Simulation summary

[r2SCAN+D3(BJ)-ATM] SrRhZn (Pnma), (010) surface, 9.0 Å film: γ_surf = 1.0 J/m2
[rev-vdW-DF2] ZnZr2Si (#38), (010) face, film thickness 5.7 Å: calculated energy band gap = 0.0 eV
[DFT-PBEsol] Bi2In2AuAg3Sn2 (#156): DOS within ~0.4 eV of E_F = 0.420 states/eV per atom
[MVS] RaCa2As2 (P-3m1), (10-11) surface, 11.2 Å film: EA = 1.4 eV
[DFT-HSE06] SnPbZn2Rb4 (#38), neutral rubidium vacancy (site 1 of 2), simulation box of 32 atoms: calculated widest DOS gap near the Fermi level E_F = 0.533 eV, largest on-site spin moment = 0.081 Bohr magnetons
[WC] AgY4 (#139), (101) face, film thickness 6.9 Å: DOS within ~0.2 eV of E_F = 1.761 states/eV per atom
[DFT-r2SCAN] Ag2Li3Lu (#12) (remark: doubtful): a-axis lattice constant = 10.34 Å, b = 3.422 Å, Ag–neighbour distance averaged over the 12 closest atoms = 2.984 Å
[DFT-r2SCAN] Ni3Pt5Co2 (#12), (100) face, film thickness 12.2 Å: magnetic moment = 0.9 Bohr magnetons per atom
[DFT-r2SCAN] Al2Fe3B2 (#65), (100) face, film thickness 7.2 Å (remark: doubtful): vacuum work function = 4.3 eV
[DFT (LDA)] Sc3NO3 (#11), (010) face, film thickness 6.3 Å: EA = 2.6 eV
[DFT (LDA)] MoTe2 (#187), neutral molybdenum-on-tellurium antisite (site 2 of 4), simulation box of 48 atoms (remark: doubtful): net spin magnetic moment per cell = 0.000 Bohr magnetons, largest on-site spin moment = 0.000 Bohr magnetons
[PBEsol+DMFT] W3V2Ti2 (#166), (10-11) face, film thickness 3.7 Å: largest persistent d-electron local moment in the paramagnet = 0.489 Bohr magnetons, instantaneous d-shell moment (maximum over sites) = 1.965 Bohr magnetons, mass enhancement factor = 1.251
[DFT-HSE06] Pd6Ge2S (#189), (10-10) face, film thickness 17.9 Å: DOS within ~0.2 eV of E_F = 0.329 states/eV per atom
[DFT-HSE06] AgCuAl3 (I4mm), (110) surface, 11.9 Å film: vacuum work function = 4.3 eV
[DFT-PBEsol] ZnCd2Te3 (#9): average volume per atom = 32 Å³ per atom
[r2SCAN+D3(BJ)] SrZrSe3 (Pnma), (010) surface, 7.9 Å film: calculated energy band gap = 1.7 eV